DFT results

## a-InGaZnO4 cooled at a rate of 270 × 10¹² K/s, O atom (bonded to 2 In and 1 Ga at 1.84 to 2.17 Å), defect-free quenched configuration #1
HSE06 on r²SCAN geometries results
remark: such values missed their lab check; a learned potential made the glass
¹⁷O quadrupolar coupling constant C_Q: 6.40 MHz